Relaxed structures from a DFT study of CH3N(CH2)CH2CH2N(CH3)CH3 adsorbed on Al/Co-terminated CoAl(110) precovered with 2.2 I per nm²

They can include metastable forms and reference structures, such as a clean host or a free molecule. Learned potentials proposed many of the starting structures, and made any amorphous part.

A slab (Al32C6Co32H15I2N2), relaxed in rev-vdW-DF2 with the first 32 atoms held:
89
Lattice="9.8332 0 0 -3.2777 9.2708 0 0 0 25" pbc="T T F"
Al 0 0 6
Co 2.458 0 6
Al 4.917 0 6
Co 7.375 0 6
Co -0.819 2.318 6
Al 1.639 2.318 6
Co 4.097 2.318 6
Al 6.555 2.318 6
Al -1.639 4.635 6
Co 0.819 4.635 6
Al 3.278 4.635 6
Co 5.736 4.635 6
Co -2.458 6.953 6
Al 0 6.953 6
Co 2.458 6.953 6
Al 4.917 6.953 6
Co 0.819 1.159 8.007
Al 3.278 1.159 8.007
Co 5.736 1.159 8.007
Al 8.194 1.159 8.007
Al 0 3.477 8.007
Co 2.458 3.477 8.007
Al 4.917 3.477 8.007
Co 7.375 3.477 8.007
Co -0.819 5.794 8.007
Al 1.639 5.794 8.007
Co 4.097 5.794 8.007
Al 6.555 5.794 8.007
Al -1.639 8.112 8.007
Co 0.819 8.112 8.007
Al 3.278 8.112 8.007
Co 5.736 8.112 8.007
Co 2.456 0.004 9.997
Co -0.811 2.307 10.01
Al 1.63 2.31 10.029
Co 4.107 2.321 9.977
Al 6.558 2.315 10.016
Al -1.63 4.628 10.044
Co 0.814 4.639 9.977
Al 3.278 4.644 10.008
Co 5.742 4.633 10.002
Co 7.375 6.937 9.981
Al 0.003 6.96 10.034
Co 2.445 6.968 10.004
Al 4.914 6.95 10.013
Co 4.095 9.269 10.005
Al 4.913 0.004 10.053
Al 9.83 0.004 10.054
Co 2.449 3.471 11.927
Al -1.732 8.133 11.946
Al 8.268 1.099 12.045
Al 3.339 1.163 11.973
Co 5.791 1.214 12.015
Co 7.353 3.398 12.01
Al -0.041 3.523 12.015
Al 4.85 3.538 12.024
Al 6.656 5.73 12.025
Al 1.683 5.759 12.006
Co 4.101 5.852 11.999
Co 5.667 8.044 12.008
Al 3.19 8.164 12.039
Co -0.746 5.891 12.064
Co 0.724 8.078 12.138
Co 0.888 1.219 12.182
C -0.146 6.241 13.955
H 2.392 3.203 14.178
N 0.241 7.693 14.155
H -1.823 8.126 14.183
I 6.356 2.465 14.29
H 0.71 5.652 14.336
I 5.09 6.729 14.257
H 3.37 0.985 14.363
N 1.29 1.385 14.417
H 0.647 3.397 14.594
H -0.999 5.987 14.615
H 2.222 7.219 14.722
C 1.55 2.801 14.78
C -0.924 8.38 14.776
C 2.479 0.621 14.908
H 9.089 1.602 14.946
H 6.391 9.196 14.96
C 1.387 7.83 15.084
H 1.72 8.877 15.121
C 0.106 0.958 15.201
H -1.086 7.92 15.771
H 1.81 2.879 15.856
H 2.632 0.892 15.973
H 1.101 7.488 16.098
H 0.314 1.048 16.286

A slab (Al32C6Co32H15I2N2), relaxed in rev-vdW-DF2 with the first 32 atoms held:
89
Lattice="9.8332 0 0 -3.2777 9.2708 0 0 0 25" pbc="T T F"
Al 0 0 6
Co 2.458 0 6
Al 4.917 0 6
Co 7.375 0 6
Co -0.819 2.318 6
Al 1.639 2.318 6
Co 4.097 2.318 6
Al 6.555 2.318 6
Al -1.639 4.635 6
Co 0.819 4.635 6
Al 3.278 4.635 6
Co 5.736 4.635 6
Co -2.458 6.953 6
Al 0 6.953 6
Co 2.458 6.953 6
Al 4.917 6.953 6
Co 0.819 1.159 8.007
Al 3.278 1.159 8.007
Co 5.736 1.159 8.007
Al 8.194 1.159 8.007
Al 0 3.477 8.007
Co 2.458 3.477 8.007
Al 4.917 3.477 8.007
Co 7.375 3.477 8.007
Co -0.819 5.794 8.007
Al 1.639 5.794 8.007
Co 4.097 5.794 8.007
Al 6.555 5.794 8.007
Al -1.639 8.112 8.007
Co 0.819 8.112 8.007
Al 3.278 8.112 8.007
Co 5.736 8.112 8.007
Al -0.001 0.001 10.004
Al 4.919 0.009 10.012
Co 7.374 0.012 10
Co -0.811 2.327 10.02
Al 1.631 2.313 10.044
Co 4.1 2.324 10.009
Co 0.802 4.611 10.021
Al 3.272 4.636 10.007
Co 5.729 4.63 9.987
Al 8.19 4.628 10.002
Al 0.009 6.944 10.02
Co -2.45 6.951 9.986
Co 2.458 6.96 9.988
Al 4.913 6.957 10.019
Co -0.812 9.265 9.995
Al 6.558 2.333 10.061
Co 0.771 1.072 11.993
Co 5.694 1.108 12.02
Al 3.207 1.194 12.026
Al 8.117 1.243 12.04
Co 2.501 3.504 11.995
Co -0.887 5.73 11.995
Al 1.592 5.817 11.973
Co 4.06 5.765 11.991
Al 6.468 5.863 11.986
Al -1.548 8.041 12
Al 3.346 8.087 12.027
Co 0.881 8.152 11.991
Co 5.741 8.181 11.98
Al 4.987 3.463 12.071
Co 7.467 3.657 12.063
Al 0.072 3.367 12.259
C -1.436 4.6 13.68
H -1.079 5.726 13.687
H 2.374 3.716 13.823
H 3.911 5.72 13.995
I -3.007 8.933 14.23
I 4.791 0.017 14.285
N -0.291 3.812 14.305
H 7.58 4.677 14.423
H 0.841 5.576 14.441
H 8.245 2.205 14.732
H 4.828 3.422 14.881
C 2.096 3.875 14.953
C 0.758 4.616 14.979
C 3.53 5.822 15.08
H 2.685 6.521 15.059
C -0.859 2.841 15.254
H 1.996 2.853 15.347
N 3.17 4.54 15.62
H -0.072 2.212 15.683
H 4.355 6.269 15.652
C 4.327 3.684 15.84
H 0.466 4.841 16.022
H 8.454 3.383 16.066
H 4.019 2.752 16.332
H 5.052 4.207 16.479

A slab (Al32C6Co32H15I2N2), relaxed in rev-vdW-DF2 with the first 32 atoms held:
89
Lattice="9.8332 0 0 -3.2777 9.2708 0 0 0 25" pbc="T T F"
Al 0 0 6
Co 2.458 0 6
Al 4.917 0 6
Co 7.375 0 6
Co -0.819 2.318 6
Al 1.639 2.318 6
Co 4.097 2.318 6
Al 6.555 2.318 6
Al -1.639 4.635 6
Co 0.819 4.635 6
Al 3.278 4.635 6
Co 5.736 4.635 6
Co -2.458 6.953 6
Al 0 6.953 6
Co 2.458 6.953 6
Al 4.917 6.953 6
Co 0.819 1.159 8.007
Al 3.278 1.159 8.007
Co 5.736 1.159 8.007
Al 8.194 1.159 8.007
Al 0 3.477 8.007
Co 2.458 3.477 8.007
Al 4.917 3.477 8.007
Co 7.375 3.477 8.007
Co -0.819 5.794 8.007
Al 1.639 5.794 8.007
Co 4.097 5.794 8.007
Al 6.555 5.794 8.007
Al -1.639 8.112 8.007
Co 0.819 8.112 8.007
Al 3.278 8.112 8.007
Co 5.736 8.112 8.007
Al 4.919 0.008 10.012
Co 7.373 0.011 10.001
Al 9.831 0.001 10.004
Co -0.812 2.326 10.019
Al 1.63 2.312 10.044
Co 4.099 2.323 10.009
Co 0.802 4.61 10.021
Al 3.272 4.635 10.008
Co 5.728 4.629 9.986
Al 8.19 4.628 10.002
Al 0.009 6.944 10.02
Co -2.451 6.951 9.986
Co 2.458 6.96 9.988
Al 4.912 6.956 10.019
Co -0.813 9.265 9.995
Al 6.557 2.332 10.06
Co 0.77 1.071 11.993
Co 5.693 1.107 12.02
Al 3.207 1.192 12.025
Al 8.116 1.242 12.039
Co 2.498 3.502 11.996
Co -0.888 5.729 11.995
Al 1.592 5.816 11.975
Co 4.059 5.763 11.989
Al 6.467 5.862 11.986
Al -1.549 8.04 12
Al 3.346 8.085 12.029
Co 0.879 8.151 11.991
Co 5.74 8.18 11.981
Al 4.985 3.462 12.071
Co 7.464 3.656 12.061
Al 0.069 3.366 12.259
C -1.444 4.599 13.678
H -1.081 5.725 13.685
H 2.361 3.708 13.823
H 3.905 5.7 14.017
I -3.006 8.933 14.23
I 4.798 0.008 14.285
N -0.304 3.807 14.305
H 7.572 4.682 14.421
H 0.834 5.567 14.449
H 8.227 2.202 14.723
H 4.809 3.387 14.886
C 2.081 3.858 14.953
C 0.747 4.605 14.982
C 3.526 5.795 15.1
H 2.685 6.5 15.087
C -0.878 2.836 15.249
H 1.974 2.833 15.338
N 3.156 4.511 15.63
H -0.095 2.205 15.683
H 4.353 6.231 15.679
C 4.307 3.645 15.846
H 0.455 4.827 16.026
H 8.43 3.379 16.059
H 3.99 2.709 16.326
H 5.034 4.156 16.493

A slab (Al32C6Co32H15I2N2), relaxed in rev-vdW-DF2 with the first 32 atoms held:
89
Lattice="9.8332 0 0 -3.2777 9.2708 0 0 0 25" pbc="T T F"
Al 0 0 6
Co 2.458 0 6
Al 4.917 0 6
Co 7.375 0 6
Co -0.819 2.318 6
Al 1.639 2.318 6
Co 4.097 2.318 6
Al 6.555 2.318 6
Al -1.639 4.635 6
Co 0.819 4.635 6
Al 3.278 4.635 6
Co 5.736 4.635 6
Co -2.458 6.953 6
Al 0 6.953 6
Co 2.458 6.953 6
Al 4.917 6.953 6
Co 0.819 1.159 8.007
Al 3.278 1.159 8.007
Co 5.736 1.159 8.007
Al 8.194 1.159 8.007
Al 0 3.477 8.007
Co 2.458 3.477 8.007
Al 4.917 3.477 8.007
Co 7.375 3.477 8.007
Co -0.819 5.794 8.007
Al 1.639 5.794 8.007
Co 4.097 5.794 8.007
Al 6.555 5.794 8.007
Al -1.639 8.112 8.007
Co 0.819 8.112 8.007
Al 3.278 8.112 8.007
Co 5.736 8.112 8.007
Co 7.384 0.001 9.981
Co -0.809 2.314 10
Co 4.081 2.325 9.979
Al 6.555 2.324 10.007
Al -1.638 4.632 10.007
Co 0.82 4.621 9.981
Al 3.28 4.638 10.043
Co 5.725 4.649 10
Co 2.462 6.954 9.998
Co 7.374 6.951 9.998
Al -3.275 9.268 10.016
Co -0.807 9.264 10.014
Al 1.632 9.263 10.032
Al 1.652 2.31 10.054
Al 0.004 6.957 10.051
Al 4.913 6.955 10.054
Co 5.726 1.147 11.922
Co 0.805 1.07 12.015
Al 3.255 1.204 12.046
Al 8.125 1.22 12.019
Al 0.102 3.404 12.017
Al 4.974 3.429 11.995
Co 7.398 3.537 11.987
Co -0.872 5.726 11.996
Al 1.559 5.81 11.953
Al 6.48 5.844 12.024
Al -1.565 8.049 12.019
Al 3.34 8.107 11.992
Co 5.794 8.16 12.018
Co 2.535 3.577 12.111
Co 4.01 5.746 12.151
Co 0.906 8.149 12.187
C 2.724 4.154 14.033
I -1.414 4.429 14.246
N 3.627 5.367 14.166
I 9.55 0.162 14.286
H 5.35 4.129 14.366
N 1.165 8.17 14.389
H 1.76 4.352 14.525
H 0.974 6.086 14.5
H 3.048 9.204 14.517
H 2.705 0.098 14.602
H 4.886 0.956 14.594
H 3.184 3.321 14.592
H -0.862 7.603 14.687
H 3.734 7.344 14.846
C 4.87 4.976 14.874
H 5.572 5.822 14.884
C 2.027 9.262 14.914
C 3.079 6.479 15.025
C 1.593 6.855 14.981
C -0.18 8.415 14.972
H 4.636 4.676 15.915
H 1.267 6.884 16.039
H 2.059 9.222 16.021
H 3.261 6.163 16.069
H -0.113 8.457 16.079

A slab (Al32Co32I2), relaxed in rev-vdW-DF2 with the first 32 atoms held:
66
Lattice="9.8332 0 0 -3.2777 9.2708 0 0 0 25" pbc="T T F"
Al 0 0 6
Co 2.458 0 6
Al 4.917 0 6
Co 7.375 0 6
Co -0.819 2.318 6
Al 1.639 2.318 6
Co 4.097 2.318 6
Al 6.555 2.318 6
Al -1.639 4.635 6
Co 0.819 4.635 6
Al 3.278 4.635 6
Co 5.736 4.635 6
Co -2.458 6.953 6
Al 0 6.953 6
Co 2.458 6.953 6
Al 4.917 6.953 6
Co 0.819 1.159 8.007
Al 3.278 1.159 8.007
Co 5.736 1.159 8.007
Al 8.194 1.159 8.007
Al 0 3.477 8.007
Co 2.458 3.477 8.007
Al 4.917 3.477 8.007
Co 7.375 3.477 8.007
Co -0.819 5.794 8.007
Al 1.639 5.794 8.007
Co 4.097 5.794 8.007
Al 6.555 5.794 8.007
Al -1.639 8.112 8.007
Co 0.819 8.112 8.007
Al 3.278 8.112 8.007
Co 5.736 8.112 8.007
Al 0 0 10.019
Co 2.458 0 10.006
Al 4.917 0 10.02
Co 7.375 0 10.006
Co -0.815 2.315 10
Al 1.63 2.324 10.034
Co 4.101 2.315 10
Al 6.546 2.324 10.033
Al -1.638 4.635 9.997
Co 0.82 4.635 9.992
Al 3.278 4.635 9.997
Co 5.736 4.635 9.992
Al 0.01 6.947 10.034
Al 4.926 6.947 10.033
Co 2.455 6.955 10
Co 7.371 6.955 10
Co 2.486 3.526 11.935
Co 7.403 3.526 11.935
Co -0.846 5.745 11.935
Co 4.07 5.745 11.935
Co 0.784 1.111 11.999
Co 5.701 1.113 11.999
Co 0.855 8.158 12
Co 5.772 8.157 12
Al 3.207 1.219 12.061
Al 8.124 1.219 12.06
Al 0.028 3.465 12.132
Al 4.944 3.465 12.132
Al 1.612 5.805 12.132
Al 6.529 5.805 12.132
Al -1.568 8.051 12.061
Al 3.349 8.051 12.06
I 9.828 0.003 14.23
I 1.643 9.269 14.229
